Q: What does r²SCAN+U give for triclinic O8 Ti5 (space group P1)?
A: The elastic constant C45 is 1.2 GPa, the elastic constant C46 is 2.2 GPa and the elastic constant C56 is -3.5 GPa.

Q: What does r²SCAN give for tetragonal In1 Nb2 Zn1 (space group I4/mmm)?
A: The elastic constant C11 is 171 GPa, the elastic constant C12 is 173 GPa, the elastic constant C13 is 99.2 GPa, the elastic constant C33 is 220 GPa, the elastic constant C44 is 98.5 GPa and the elastic constant C66 is 117 GPa.

Task: estimate the r²SCAN result for tetragonal Hf1 Rh4 Y3 (space group P4/mmm).
Answer: elastic constant C11 180 GPa, elastic constant C12 102 GPa, elastic constant C13 112 GPa, elastic constant C33 168 GPa, elastic constant C44 42.0 GPa and elastic constant C66 40.6 GPa

Q: What does r²SCAN+rVV10 give for monoclinic hafnium pentatelluride (HfTe5) (space group Cm)?
A: The elastic constant C11 is 55.4 GPa, the elastic constant C12 is 17.2 GPa, the elastic constant C13 is 3.9 GPa, the elastic constant C22 is 88.3 GPa, the elastic constant C23 is 9.1 GPa and the elastic constant C33 is 29.9 GPa.

Q: What does r²SCAN give for orthorhombic Mg1 Y2 (space group Cmcm)?
A: The elastic constant C11 is 63.8 GPa, the elastic constant C12 is 38.9 GPa, the elastic constant C13 is 26.8 GPa, the elastic constant C22 is 85.0 GPa, the elastic constant C23 is 5.2 GPa and the elastic constant C33 is 92.4 GPa.

Task: estimate the r²SCAN result for monoclinic Bi1 Mg1 O5 V1 (space group P2_1/c).
Answer: elastic constant C11 126 GPa, elastic constant C12 43.8 GPa, elastic constant C13 48.5 GPa, elastic constant C22 160 GPa, elastic constant C23 60.1 GPa and elastic constant C33 128 GPa

Task: estimate the r²SCAN+rVV10 result for monoclinic C7H7CuNO6 (space group C2/c).
Answer: elastic constant C46 -1.1 GPa

Q: What does r²SCAN give for monoclinic K3 O8 P2 Sm1 (space group P2_1/m)?
A: The elastic constant C44 is 18.2 GPa, the elastic constant C55 is 32.3 GPa, the elastic constant C66 is 24.4 GPa, the elastic constant C15 is 2.7 GPa, the elastic constant C25 is 4.5 GPa and the elastic constant C35 is 3.7 GPa.

Q: What does r²SCAN+U give for AgNi(O2)2 (space group P-1)?
A: The elastic constant C24 is -4.8 GPa, the elastic constant C25 is -4.0 GPa, the elastic constant C26 is -5.4 GPa, the elastic constant C34 is -3.1 GPa, the elastic constant C35 is 1.7 GPa and the elastic constant C36 is 4.3 GPa.

Q: What does r²SCAN give for monoclinic B5 Ba2 Ru3 (space group C2)?
A: The elastic constant C11 is 239 GPa, the elastic constant C12 is 65.9 GPa, the elastic constant C13 is 78.3 GPa, the elastic constant C22 is 285 GPa, the elastic constant C23 is 112 GPa and the elastic constant C33 is 272 GPa.

Task: estimate the r²SCAN result for monoclinic calcium tellurate (CaTeO4) (space group P2_1/c).
Answer: elastic constant C46 -38.3 GPa

Task: estimate the r²SCAN result for orthorhombic Cr1 Ru5 (space group Amm2).
Answer: elastic constant C44 166 GPa, elastic constant C55 160 GPa and elastic constant C66 171 GPa